PBEsol run on (11-20)-oriented ordered In0.6Ga0.4P0.6As0.4 surface in R3m, no. 160, 6.1 Å film finished: ⟨d_NN⟩ = 2.469 angstrom, z_max − z_min of the slab's atomic positions = 4.856 angstrom, shortest interatomic distance = 2.345 angstrom
PBE run on PdTeSe in C2/m, (001) surface, 17.3 Å film finished: ⟨d_NN⟩ = 2.576 angstrom, z_max − z_min of the slab's atomic positions = 14.44 angstrom, shortest interatomic distance = 2.508 angstrom